{"compound": "freestanding (101)-oriented tetragonal Hf0.5Zr0.5O2 (P42/nmc) thin film with a thickness of 5 cation layers", "system": "Miller indices referred to a 3.6 × 3.6 × 5.2 Å cell, alternating Hf and Zr planes, 4 HF adsorbed per 45 Å² cell on each surface", "method": "r²SCAN+rVV10", "remark": "not checked against measurements; it may have no barrier to the lower form; sensitive to the arrangement of H; only metastable; the k-mesh can miss a band edge", "electron affinity χ on the side with the higher vacuum level [eV]": 2.13, "electron affinity (E_vac − EC), lower-E_vac surface [eV]": 1.91}